Computed values

When a surface Ga atom (bonded to 5 O; 1.7 Å below the adsorbate-free surface's top heavy atom) beside reacted GaEt3 (split into C4H10Ga (on O) and C2H5 (on Ga)) on adsorbate-free β-Ga2O3(010) (surface concentration Γ = 0.73 nm⁻²) is calculated with r2SCAN+rVV10 (remark: the surface is metastable, as it has a lower form; other products may be lower), the smallest bonded Ga–O distance is 1.85 Å and the largest bond length d(Ga–O) is 2.13 Å.